First-principles data

Within r2SCAN, orthorhombic Zn₅Cd₃Se₈ in No. 25 is found to have an a of 4.109 Å, a unit-cell parameter b of 4.109 Å and a unit-cell parameter c of 23.58 Å.
Within r2SCAN, the As_P defect (site 3 of 3) in monoclinic Al₂Ga₆N₅P₃ in No. 8 (1 in every 6 substituted) is found to have an a of 12.81 Å, a unit-cell parameter b of 3.418 Å, a unit-cell parameter c of 11.82 Å, an average distance from the dopant site to its 4 nearest neighbors of 2.296 Å and a change in cell volume per atom of 0.868 %.
Within r2SCAN, the Se_S defect in trigonal Cd₃MgSTe₃ in No. 156 (1 in every 4 substituted) is found to have an a of 4.499 Å, a unit-cell parameter c of 14.74 Å, an average distance from the dopant site to its 4 nearest neighbors of 2.706 Å and a change in cell volume per atom of 0.751 %.
tetragonal Cu₃Ta₂ in No. 139 was studied in r2SCAN, where its a equals 2.768 Å and its unit-cell parameter c equals 18.49 Å.
PtPd3Bi8 in R-3 was studied in r2SCAN, where its a equals 9.547 Å, its unit-cell parameter c equals 11.82 Å, its mass density equals 11.68 g/cc, its average distance from each atom to its closest neighbor equals 2.792 Å and its min. internuclear distance equals 2.790 Å.
Ca3Ag2Zn7 in C2/m was studied in r2SCAN, where its a equals 9.465 Å, its unit-cell parameter b equals 5.464 Å and its unit-cell parameter c equals 9.343 Å.
Within r2SCAN, the B_C defect (site 1 of 2) in rhombohedral Ti₈C₄N₃O in No. 166 (1 in every 8 substituted) is found to have an a of 6.060 Å, a unit-cell parameter c of 14.94 Å, an average distance from the dopant site to its 6 nearest neighbors of 2.125 Å and a change in cell volume per atom of 0.672 %.
S substituting for Te in rock-salt GaTe in Fm-3m (1 in 27) was studied in r2SCAN, where its a equals 5.860 Å, its average distance from the dopant site to its 6 nearest neighbors equals 2.854 Å and its change in cell volume per atom equals -0.416 %.
Within r2SCAN, As substituting for O (2-fold site) in palmierite-type Ba3Nb2O8 in R-3m (1 in 16) is found to have an a of 6.067 Å, a unit-cell parameter c of 22.29 Å, a d_avg (doped site to nearest atom) of 2.443 Å and a change in cell volume per atom of 4.546 %.
Within r2SCAN, V2GeO6 in C2/m is found to have an a of 13.85 Å, a unit-cell parameter b of 2.855 Å, a unit-cell parameter c of 4.641 Å, a mass density of 4.903 g/cc, an average distance from each atom to its closest neighbor of 1.890 Å and a β (conventional cell) of 93.19 degrees.
The Ga_Si defect (site 1 of 3) in orthorhombic Ge₂Si₃ in No. 74 (dopant: Ga, 8.33%) was studied in r2SCAN, where its a equals 3.906 Å, its unit-cell parameter b equals 3.901 Å, its unit-cell parameter c equals 27.89 Å, its average distance from the dopant site to its 4 nearest neighbors equals 2.419 Å and its change in cell volume per atom equals 0.762 %.
Within r2SCAN, the Mo_Cd defect in tetragonal CdIn₂O₄ (cadmium indate) in No. 141 (1 in every 4 substituted) is found to have an a of 6.529 Å, a unit-cell parameter c of 9.252 Å, an average distance from the dopant site to its 4 nearest neighbors of 1.969 Å and a change in cell volume per atom of 1.274 %.
Sb substituting for Sn in Ag2ZnSnTe4 in I-42m (1 in 4) was studied in r2SCAN, where its a equals 6.296 Å, its unit-cell parameter c equals 13.04 Å, its average distance from the dopant site to its 4 nearest neighbors equals 2.898 Å and its change in cell volume per atom equals 0.444 %.
Within r2SCAN, the Ga_Pd defect in delta-Al₃Pd₂ (1 in every 12 substituted) (remark: doubtful: the k-mesh, or the interpolation on it, may be too coarse) is found to have an a of 4.237 Å and a unit-cell parameter c of 5.151 Å.
monoclinic Cd₂Rb₂OSe₂ in No. 12 was studied in HSE06, where its a equals 13.25 Å, its unit-cell parameter b equals 4.310 Å, its unit-cell parameter c equals 7.944 Å, its mass density equals 4.884 g/cc, its average distance from each atom to its closest neighbor equals 2.528 Å and its β (conventional cell) equals 121.3 degrees.
Within r2SCAN+rVV10, the Fe_Ga defect in rhombohedral GaS (gallium(II) sulfide) in No. 166 (1 in every 14 substituted) is found to have an a of 3.599 Å, a unit-cell parameter c of 23.15 Å, an average distance from the dopant site to its 4 nearest neighbors of 2.341 Å and a change in cell volume per atom of 0.141 %.